DFT results

formula, space group, case, method, result, observed
LuZrSb, I4/mmm, "(100) surface, 8.5 Å film", DFT-PBE, work function 3.74 eV, -
CdI2-type platinum diselenide, -, -, MS2, density of states within about 0.2 eV of the Fermi level 0.193 states/eV per atom, -
NiFe, Cccm, -, RPBE, theoretical band gap 0.00 eV, -
SiO2, P6422, -, HSE06+D3(BJ), theoretical band gap 7.40 eV, "SiO2 (quartz, P3121): band gap 9.0 eV (approximate)"